Formula; Symmetry; Functional; Remark; Mean electron mass [m_e]
YAsO3; R3m; GGA-PBEsol; -; 0.93
Cd3BiClI2; Pm; EV93; -; 0.10
CsRbLi2Te2; P4mm; DFT-LDA; -; 0.23
Mg4HgZnTe6; P3m1; optB88-vdW; -; 0.09
HfOHI; R-3m; TASK; -; 1.31
RbAgS; P63/mmc; vdW-DF3-opt2; -; 0.07
ScSn3C3N; Pm; TASK; -; 0.21
Ag2AcScSe4; P2/m; r2SCAN+SOC; -; 0.64
CaSF; C2/m; r²SCAN; -; 1.16
Hf2Nb3V3S12; P1; r2SCAN-L; doubtful; 1.38
Ca2Nb2O7; Cmc21; HISS; -; 1.05
Mg3Zn4Te7; R3m; GGA-PBEsol; -; 0.11
TiSi4C5; I-4; r²SCAN; -; 0.93
Ag3TaSe4; P-43m; r²SCAN; doubtful; 0.56
CsCu3SSe; P3m1; MS0; doubtful; 0.54
Be4ZnCd3Se8; P1; GGA-PBEsol; -; 0.15
Sc2InY3N6; P-3m1; r²SCAN; -; 0.37
Cs2SnZn2Te4; C2/m; DFT-LDA; doubtful; 0.34
AlSiS3; P-31m; AM05; -; 0.43
Ca2MgVO4; Cmmm; r2SCAN-L; not the ground state; 0.36
MgGeN2; R-3m; vdW-DF2; -; 0.19
Ca2SnI6; C2/m; mTASK; -; 0.76
GeSi4C5; I-4; mBJ; doubtful; 0.33
ScAl2N3; I-4m2; GGA-PBEsol; -; 0.46